Computed values

CaLaSn in P4/nmm, No. 129 by DFT-r2SCAN -> electrons per atom (filled shells, Sn 5p) 3.6, band centre from the Fermi level (filled shells, Sn 5p) -1.40 eV
BiTeI in P3m1, No. 156 by r²SCAN+rVV10 -> electrons per atom (filled shells, Bi 6s) 2.0, band centre from the valence band top (filled shells, Bi 6s) -10.46 eV, electrons per atom (filled shells, Bi 6p) 2.5, electrons per atom (filled shells, Te 5s) 1.9, band centre from the valence band top (filled shells, Te 5s) -10.36 eV, electrons per atom (filled shells, Te 5p) 4.3
ScVFe in Imma, No. 74 by DFT-r2SCAN -> electrons per atom (filled shells, Sc 3d) 1.9, band centre from the Fermi level (filled shells, Sc 3d) -1.38 eV, electrons per atom (filled shells, V 3d) 4.0, band centre from the Fermi level (filled shells, V 3d) -1.58 eV, electrons per atom (filled shells, Fe 3d) 6.7, band centre from the Fermi level (filled shells, Fe 3d) -2.48 eV
Cr3Mn3Ni16Si7 in R3m, No. 160 by DFT-r2SCAN -> electrons per atom (filled shells, Si 3p) 3.3, band centre from the Fermi level (filled shells, Si 3p) -4.71 eV
C22H24CuN4O4 in P-1 by r²SCAN+rVV10 -> electrons per atom (filled shells, N 2p) 3.7, band centre from the valence band top (filled shells, N 2p) -6.04 eV, electrons per atom (filled shells, H 1s) 0.7, band centre from the valence band top (filled shells, H 1s) -5.91 eV, electrons per atom (filled shells, Cu 3d) 9.3, band centre from the valence band top (filled shells, Cu 3d) -2.20 eV
IrSb3S6 in P2_1/m, No. 11 by r²SCAN+rVV10 -> electrons per atom (filled shells, Ir 5d) 7.6, band centre from the valence band top (filled shells, Ir 5d) -2.96 eV, electrons per atom (filled shells, Sb 5s) 1.9, band centre from the valence band top (filled shells, Sb 5s) -8.82 eV, electrons per atom (filled shells, Sb 5p) 2.4, electrons per atom (filled shells, S 3p) 4.5
Sc3NbO in Pm-3m by DFT-r2SCAN -> electrons per atom (filled shells, Sc 3d) 1.8, band centre from the Fermi level (filled shells, Sc 3d) -1.45 eV, electrons per atom (filled shells, Nb 4d) 4.5, band centre from the Fermi level (filled shells, Nb 4d) -0.89 eV, electrons per atom (filled shells, O 2p) 5.0, band centre from the Fermi level (filled shells, O 2p) -6.19 eV
Hg6Cr2O9 in P2_12_12_1, No. 19 by r²SCAN+U -> electrons per atom (filled shells, Hg 5d) 9.9, band centre from the valence band top (filled shells, Hg 5d) -5.14 eV, electrons per atom (filled shells, Cr 3d) 3.9, band centre from the valence band top (filled shells, Cr 3d) -4.02 eV, electrons per atom (filled shells, O 2p) 4.8, band centre from the valence band top (filled shells, O 2p) -2.64 eV
Na2GeOsO6 in P1, No. 1 by DFT-r2SCAN -> electrons per atom (filled shells, O 2p) 4.9, band centre from the valence band top (filled shells, O 2p) -3.77 eV
Y4AlGe4 in C2/m, No. 12 by DFT-r2SCAN -> electrons per atom (filled shells, Y 4d) 2.1, band centre from the Fermi level (filled shells, Y 4d) -2.03 eV, electrons per atom (filled shells, Al 3p) 2.1, band centre from the Fermi level (filled shells, Al 3p) -3.36 eV, electrons per atom (filled shells, Ge 4s) 1.3, band centre from the Fermi level (filled shells, Ge 4s) -8.73 eV
RbSrAs in P4/nmm, No. 129 by r²SCAN+rVV10 -> electrons per atom (filled shells, Rb 4p) 6.0, band centre from the valence band top (filled shells, Rb 4p) -11.90 eV, electrons per atom (filled shells, As 4s) 1.8, band centre from the valence band top (filled shells, As 4s) -8.65 eV, electrons per atom (filled shells, As 4p) 4.9, band centre from the valence band top (filled shells, As 4p) -0.56 eV
K3UPu2S6 in C2/m, No. 12 by r²SCAN+rVV10 -> electrons per atom (filled shells, Pu 5f) 5.4, band centre from the valence band top (filled shells, Pu 5f) -1.08 eV, electrons per atom (filled shells, S 3p) 4.7, band centre from the valence band top (filled shells, S 3p) -3.53 eV
Y8GeSi3Te4 in R-3m, No. 166 by r²SCAN+rVV10 -> electrons per atom (filled shells, Y 4d) 2.0, band centre from the Fermi level (filled shells, Y 4d) -2.34 eV, electrons per atom (filled shells, Ge 4s) 1.4, band centre from the Fermi level (filled shells, Ge 4s) -7.79 eV, electrons per atom (filled shells, Ge 4p) 3.3, band centre from the Fermi level (filled shells, Ge 4p) -1.28 eV
NiCu6Zn12 in R-3 by DFT-r2SCAN -> electrons per atom (filled shells, Ni 3d) 9.1, band centre from the Fermi level (filled shells, Ni 3d) -1.73 eV, electrons per atom (filled shells, Cu 3d) 9.8, band centre from the Fermi level (filled shells, Cu 3d) -3.39 eV, electrons per atom (filled shells, Zn 3d) 10, band centre from the Fermi level (filled shells, Zn 3d) -7.74 eV
Na3Sc3RuO8 in R-3m, No. 166 by DFT-r2SCAN -> electrons per atom (filled shells, Sc 3d) 1.2, band centre from the valence band top (filled shells, Sc 3d) -4.36 eV, electrons per atom (filled shells, Ru 4d) 5.9, band centre from the valence band top (filled shells, Ru 4d) -3.94 eV, electrons per atom (filled shells, O 2p) 5.0, band centre from the valence band top (filled shells, O 2p) -3.92 eV
ScMn6AlGe5 in P-6m2, No. 187 by DFT-r2SCAN -> electrons per atom (filled shells, Ge 4s) 1.5, band centre from the Fermi level (filled shells, Ge 4s) -8.90 eV, electrons per atom (filled shells, Ge 4p) 3.1, band centre from the Fermi level (filled shells, Ge 4p) -3.49 eV
C4H14O6P2Sn in P21/c by r²SCAN+rVV10 -> electrons per atom (filled shells, Sn 5s) 1.0, band centre from the valence band top (filled shells, Sn 5s) -5.48 eV, electrons per atom (filled shells, Sn 5p) 1.3, band centre from the valence band top (filled shells, Sn 5p) -4.08 eV, electrons per atom (filled shells, H 1s) 0.8, band centre from the valence band top (filled shells, H 1s) -5.07 eV
Cs3Pb2CuF9 in C2/m, No. 12 by r²SCAN+U -> electrons per atom (filled shells, Cs 5p) 5.9, band centre from the valence band top (filled shells, Cs 5p) -6.73 eV, electrons per atom (filled shells, Pb 6s) 1.8, band centre from the valence band top (filled shells, Pb 6s) -5.06 eV, electrons per atom (filled shells, Pb 6p) 0.7, band centre from the valence band top (filled shells, Pb 6p) -4.14 eV
ScHf2Ru4Al in R-3m by DFT-r2SCAN -> electrons per atom (filled shells, Sc 3d) 1.8, band centre from the Fermi level (filled shells, Sc 3d) -2.11 eV, electrons per atom (filled shells, Hf 5d) 2.9, band centre from the Fermi level (filled shells, Hf 5d) -2.56 eV, electrons per atom (filled shells, Ru 4d) 7.5, band centre from the Fermi level (filled shells, Ru 4d) -2.11 eV
C38H18O12S2 in P-1 by r²SCAN+rVV10 -> electrons per atom (filled shells, S 3p) 1.8, band centre from the valence band top (filled shells, S 3p) -6.06 eV
Sr2Pb2DyCu3O8 in P4/mmm, No. 123 by r²SCAN+U -> electrons per atom (filled shells, Pb 6s) 1.8, band centre from the valence band top (filled shells, Pb 6s) -6.65 eV, electrons per atom (filled shells, Pb 6p) 1.2, band centre from the valence band top (filled shells, Pb 6p) -3.28 eV, electrons per atom (filled shells, Dy 5d) 1.2, band centre from the valence band top (filled shells, Dy 5d) -3.80 eV
Li3Ga2 in R-3m, No. 166 by DFT-r2SCAN -> electrons per atom (filled shells, Ga 4s) 1.2, band centre from the Fermi level (filled shells, Ga 4s) -6.50 eV, electrons per atom (filled shells, Ga 4p) 2.7, band centre from the Fermi level (filled shells, Ga 4p) -2.54 eV
La2InGaO6 in P2_1/c, No. 14 by DFT-r2SCAN -> electrons per atom (filled shells, La 5d) 1.1, band centre from the valence band top (filled shells, La 5d) -2.07 eV, electrons per atom (filled shells, La 4f) 0.2, band centre from the valence band top (filled shells, La 4f) -1.27 eV, electrons per atom (filled shells, In 5s) 0.5, band centre from the valence band top (filled shells, In 5s) -4.82 eV
Pd8Bi2Te in C2/m, No. 12 by DFT-r2SCAN -> electrons per atom (filled shells, Te 5s) 1.7, band centre from the Fermi level (filled shells, Te 5s) -12.66 eV, electrons per atom (filled shells, Te 5p) 3.9, band centre from the Fermi level (filled shells, Te 5p) -5.29 eV
ScTiCuGa in F-43m, No. 216 by DFT-r2SCAN -> electrons per atom (filled shells, Sc 3d) 2.0, band centre from the Fermi level (filled shells, Sc 3d) -1.85 eV, electrons per atom (filled shells, Ti 3d) 2.9, band centre from the Fermi level (filled shells, Ti 3d) -1.38 eV, electrons per atom (filled shells, Cu 3d) 9.7, band centre from the Fermi level (filled shells, Cu 3d) -3.10 eV
SmRu4B4 in I4_1/acd, No. 142 by DFT-r2SCAN -> electrons per atom (filled shells, Sm 5d) 2.1, band centre from the Fermi level (filled shells, Sm 5d) -2.94 eV, electrons per atom (filled shells, Ru 4d) 7.2, band centre from the Fermi level (filled shells, Ru 4d) -2.77 eV, electrons per atom (filled shells, B 2p) 2.4, band centre from the Fermi level (filled shells, B 2p) -4.13 eV
AsSe in P-3m1, No. 164 by r²SCAN+rVV10 -> electrons per atom (filled shells, As 4s) 1.9, band centre from the Fermi level (filled shells, As 4s) -11.05 eV, electrons per atom (filled shells, As 4p) 2.9, electrons per atom (filled shells, Se 4p) 4.3, band centre from the Fermi level (filled shells, Se 4p) -3.74 eV
ReSbOF10 in Cmmm by r²SCAN+rVV10 -> electrons per atom (filled shells, O 2p) 4.3, band centre from the valence band top (filled shells, O 2p) -2.48 eV, electrons per atom (filled shells, F 2p) 5.5, band centre from the valence band top (filled shells, F 2p) -2.00 eV
InSn4As5 in R3m, No. 160 by r²SCAN+rVV10 -> electrons per atom (filled shells, As 4s) 1.6, band centre from the valence band top (filled shells, As 4s) -10.84 eV, electrons per atom (filled shells, As 4p) 3.6, band centre from the valence band top (filled shells, As 4p) -2.92 eV
CsHgZnCl5 in C2/c, No. 15 by r²SCAN+rVV10 -> electrons per atom (filled shells, Cl 3p) 5.7, band centre from the valence band top (filled shells, Cl 3p) -1.45 eV
Ir3InB2 in Pmma, No. 51 by DFT-r2SCAN -> electrons per atom (filled shells, Ir 5d) 7.9, band centre from the Fermi level (filled shells, Ir 5d) -3.95 eV, electrons per atom (filled shells, In 5s) 0.9, band centre from the Fermi level (filled shells, In 5s) -7.69 eV, electrons per atom (filled shells, In 5p) 2.2, band centre from the Fermi level (filled shells, In 5p) -5.11 eV
K3VO(CO3)(O2)2 in Cm, No. 8 by DFT-r2SCAN -> electrons per atom (filled shells, K 3p) 6.0, band centre from the valence band top (filled shells, K 3p) -12.14 eV, electrons per atom (filled shells, V 3d) 2.9, band centre from the valence band top (filled shells, V 3d) -3.52 eV, electrons per atom (filled shells, C 2p) 1.4, band centre from the valence band top (filled shells, C 2p) -6.36 eV